Computed values

formula	case	functional	remark	D(0 K) [eV]
the gas-phase dissociation TiCp⁺ → Ti + Cp⁺	-	ωB97M-V//ωB97X-D3(BJ)	not checked against measurements; a ground state's spin is unsure	6.29
gas-phase dissociation iPrCp⁻ → C5H4⁻ (SMILES [C]1C=CC=C1) + iPr	parent molecule: isopropylcyclopentadienyl radical	ωB97M-V//ωB97X-D3(BJ)	not checked against measurements	4.36